First-principles data

compound & case & method & remark & minimum Ge–Se distance for 5-fold coordinated Ge [Å] & distance from 5-coordinate Ge to its farthest Se neighbor [Å] \\
\hline
monolayer GeSe in the SnS structure & initially polar structure relaxed at +4% zigzag strain and fixed armchair cell length & r²SCAN+rVV10 & not checked against measurements & 2.51 & 3.51 \\